Simulation summary

DFT-HSE06 predicts that SnMoSSe3 [Pm] (remark: doubtful: it includes the strain energy of another functional's geometry) has a formation energy per atom of -0.33 eV/atom.
DFT-r2SCAN predicts that Au$_{6}$In$_{2}$Pd [C2/m, monoclinic] has a formation energy per atom of -0.20 eV/atom.
optPBE-vdW gives GaPb$_{3}$Pd$_{2}$ [Fmm2, orthorhombic] a formation energy per atom of -0.19 eV/atom.
PET-OMat-S (machine-learned potential) predicts that AgCo$_{8}$ [I4/mmm, tetragonal] has a formation energy per atom of 0.15 eV/atom.
PET-OMat-S (machine-learned potential) predicts that AlAs$_{2}$Ga$_{5}$N$_{4}$ [Cm, monoclinic] has a formation energy per atom of -0.33 eV/atom.
MACE-MPA-0 (machine-learned potential) predicts that AuP$_{2}$Zr [P4/nmm, tetragonal] has a formation energy per atom of -0.57 eV/atom.
DFT-PBEsol predicts that Ga$_{2}$GeMn$_{2}$Y$_{2}$ [C2/m, monoclinic] has a formation energy per atom of -0.38 eV/atom.
PET-OMAD-S (machine-learned potential) predicts that AsCuN$_{2}$ [I-42d, tetragonal] has a formation energy per atom of 0.40 eV/atom.
DFT-r2SCAN gives AsLi$_{2}$PSr [I4mm, tetragonal] a formation energy per atom of -0.99 eV/atom.
PET-OMat-S (machine-learned potential) predicts that α-CdIn$_{2}$Se$_{4}$ has a formation energy per atom of -0.58 eV/atom.
MACE-MPA-0 (machine-learned potential) predicts that CsMgP [P4/nmm, tetragonal] has a formation energy per atom of -0.61 eV/atom.
vdW-DF2 predicts that InSbTe$_{3}$ [Cmc2$_{1}$, orthorhombic] (remark: doubtful: it includes the strain energy of another functional's geometry) has a formation energy per atom of -0.06 eV/atom.
DFT-PBEsol gives AlBa$_{2}$Pt [R3m, rhombohedral] a formation energy per atom of -0.59 eV/atom.
WC predicts that C$_{2}$CrMo$_{3}$N$_{2}$ [P3m1, trigonal] (remark: doubtful: it includes the strain energy of another functional's geometry) has a formation energy per atom of -0.37 eV/atom.
DFT-r2SCAN predicts that HgMg$_{3}$S$_{3}$Te [R3m, rhombohedral] has a formation energy per atom of -1.18 eV/atom.
WC predicts that C$_{3}$Nb$_{4}$P [R-3m, rhombohedral] (remark: doubtful: it includes the strain energy of another functional's geometry) has a formation energy per atom of -0.69 eV/atom.